Formula  Functional  Remark  Result
single Au atom on freestanding pristine monolayer 1T-PtSe2  RPBE on r2SCAN+rVV10 geometries  the same calculation in r2SCAN+rVV10 missed its lab check; may not be converged  energy relative to the free atom (at the transition state for passing through) 1.11 eV
Pt adatom on freestanding 1H-MoS2 (monolayer, ε = 4% biaxial tension) with one S vacancy on each side, nearest to each other  HSE06+rVV10 on r2SCAN+rVV10 geometries  the same calculation in r2SCAN+rVV10 missed its lab check; may not be converged  energy relative to the free atom (at the transition state for passing through) -5.89 eV; energy relative to an adatom on the pristine sheet (at the transition state for passing through) -2.74 eV